DFT results

Si(100) 2×1 with both atoms of every dimer bearing one F, etch step (*Si)2(*SiF)Si• + CCl4(g) → (*Si)2(*SiF)SiCl + CCl3(g) (the dangling bond taking Cl from CCl4), 1.18 nm² surface cell; HSE06-D3(BJ)//r²SCAN+rVV10 (remark: not checked against measurements); binding energy of the reactant on the surface before reaction (negative if bound): -0.48 eV; energy of the separated products relative to the separated reactants: -1.31 eV; ΔE from separated reactants to adsorbed products, prior to desorption: -1.56 eV; desorption energy of the volatile product: 0.24 eV
a-SiO2 with a free-OH surface coverage of 1.4 groups/nm², etch step (*O)SiF3 + HF(g) → *OH + SiF4(g) (HF breaking the last Si-O back bond, with a neighbouring group of the surface as the proton's relay; once the site has reacted with 2 HF), Si site with initial Si-F bond lengths of 1.56, 1.57 and 1.58 Å and Si-O of 1.59 Å, cleavage of the 1.59 Å bond, 1.45 nm² surface cell; RPBE//r²SCAN+rVV10 (remark: not checked against measurements; one patch of a glass that a learned potential made; one site of one small amorphous model; the surface is metastable, as it has a lower form); initial-state adsorption energy Ead (negative for binding): -0.21 eV; E_rxn (non-interacting products minus non-interacting reactants): -0.39 eV; rxn energy (sep. reactants → sep. products, best site found): -0.47 eV; reaction energy before product desorption (relative to isolated reactants): -0.05 eV; desorption energy E_des of the volatile product: -0.34 eV
otherwise H-passivated Si(001)-2×1 surface, reaction GeCl4(g) → GeCl3* + Cl* (dissociative adsorption) at the two atoms of one dimer (bare Ge and bare Ge), 2.36 nm² surface cell; HSE06-D3(BJ)//r²SCAN+rVV10 (remark: not checked against measurements); pre-reaction adsorption energy, negative when bound: -0.58 eV; E(product) − E(separated reactants): -2.81 eV